Calculations on the (041) surface of Mg2TiB6 (Pbam) with r2SCAN yield a workfunction of 4.02 eV.
Calculations on ordered Hg$_{0.5}$Zn$_{0.5}$Te (Pna2$_1$) with derived from AMSET without the carriers' screening of phonons (r2SCAN's bands fitted to HSE06's, with spin-orbit coupling), and from the phonons' Boltzmann equation (r2SCAN) yield a ZT_max (p-type, T = 900 K, κ$_{ph}$ scaled from 300 K) of 1.60.
Calculations on TlYO$_3$ (Ibca) with HSE06 yield a computed electronic band gap of 2.05 eV.
With r2SCAN, we obtain for Sc$_3$S$_4$ (C2/m) (spin-orbit: if heavy) a minimum over directions of the phonon-limited resistivity ρ at 300 K (r2SCAN, with SOC correction if any) of 27.81 uOhm cm, a maximum-to-minimum directional resistivity ratio from r2SCAN with any spin-orbit coupling correction of 1.55, a phonon contribution to the resistivity at 77 K from Ziman's formula with the r2SCAN functional and any spin-orbit coupling (SOC) correction of 3.38 uOhm cm, a phonon-limited TCR at 300 K (r2SCAN, including any SOC correction) of 0.393 % per K, a τ$_{Drude}$ (300 K, r2SCAN, SOC-corrected where applicable) of 14.0 fs and a r2SCAN plasma frequency of 3.22 eV.
With r2SCAN, we obtain for CaPt2AuB (P4mm) a volume per atom of 16.2 Å³/atom.
With r2SCAN, we obtain for In3AlSe4 (P3m1) a calculated density of 4.84 g/cc, an energy relative to the most stable decomposition products of 60 meV atom⁻¹ and a cohesive energy of 3.32 eV per atom.
Calculations on ordered Mg$_{0.8}$Hg$_{0.2}$S (R3m) with r2SCAN yield a compression modulus of 59 GPa.
With PBEsol, we obtain for CuAl$_3$Se (R$\bar{3}$m) a net magnetization of 0.00 μB/atom.